According to DFT-HSE06, Cl on O's site in amorphous InGaZnO4 (at an O site originally bonded to Zn at 1.91 Å, In at 2.16 Å, In at 2.16 Å, In at 2.29 Å) (remark: a learned potential made the glass; not checked against measurements; one site in one model) has a reaction energy ΔE for V_O (charge 0) + ½Cl₂ → filled site (charge +1) with EF at the conduction band minimum (negative if favourable) of -0.96 eV and a reaction energy ΔE for V_O (charge +2) + ½Cl₂ → filled site (charge +1) with EF at the conduction band minimum (negative if favourable) of -1.90 eV.